First-principles data

PET-MAD-S 1.6 (machine-learned potential) gives the (100) surface of yttrium rhodium arsenide (YRh2As2) (space group #129) (thickness t = 4.2 Å) a surface energy σ of 0.94 J/m².
DFT-PBEsol predicts that NaLiH2Se2 (space group Pnn2) has an average high-frequency dielectric constant of 3.203 and a static refractive index n(0) averaged over directions of 1.790.
r2SCANh gives the Cd_Ge defect in kesterite-type CZGeS (site fraction 1/4) (remark: doubtful) a cell spin magnetic moment of 0.250 μB and a highest spin moment of any atom of 0.062 μB.
hybrid DFT (HSE06) gives Zr4CN (space group #109) a computed E_g of 0.00 eV.
DFT-PBEsol predicts that zirconium tantalum carbide (Zr4Ta2C5) (space group #12) has a bulk modulus K of 226 GPa.
MS-PBEl gives Sr8Bi3SbO2 (space group #38) (remark: doubtful: it includes the strain energy of another functional's geometry) a mixing energy relative to Sr4Bi2O and Sr4Sb2O in the I4/mmm structure of -2.125 meV/atom.
HSEsol gives the (10-10) surface of tantalum molybdenum nitride (TaMo2N3) (space group #162) (thickness t = 4.3 Å) an electron work function of 3.96 eV.
r2SCAN+rVV10 gives the (100) surface of hafnium manganese phosphide (HfMn2P2) (space group #139) (thickness t = 5.7 Å) a total magnetic moment per atom of 1.28 Bohr magnetons per atom.
mBEEF predicts that lanthanum zirconium silicide (LaZr7Si4) (space group #71) (closely spaced dopants) has a density of states within about 0.4 eV of the Fermi energy of 0.729 states/eV per atom.
DFT (LDA) predicts that Ba2SrCa (space group F-43m) (remark: doubtful) has a Fermi velocity averaged over the Fermi surface of 1.840 10⁵ m/s.
r2SCAN+SOC gives MgIn8 (space group I4/mmm) (remark: doubtful) a density of states within about 0.2 eV of the Fermi energy of 0.386 states/eV per atom.
DFT (r2SCAN) predicts that the (100) surface of Ti-Nb compound TiNb5 (space group #65) (thickness t = 9.2 Å) has a density of states within about 0.2 eV of the Fermi energy of 1.388 states/eV per atom.
r2SCAN+D3(BJ) gives a 2D slab of vanadium(IV) selenide (VSe2) (space group #187) (1L) a mean nearest-neighbour (NN) spacing of 2.490 Å, a thickness t measured between outermost atomic centres of 3.167 Å and a cell length a of 3.330 Å.
WC gives the (110) surface of Au-Sn compound AuSn (space group #123) (thickness t = 14.6 Å) a density of states within about 0.2 eV of the Fermi energy of 0.421 states/eV per atom.
r2SCAN+SOC gives the (100) surface of La-Pt-Ga compound LaPtGa3 (space group #107) (thickness t = 10.8 Å) an electron work function of 4.05 eV.
r2SCAN+D3(BJ) gives a 2D slab of bismuth indium telluride (BiInTe3) (space group #11) (1L) an electron affinity χ of 4.58 eV.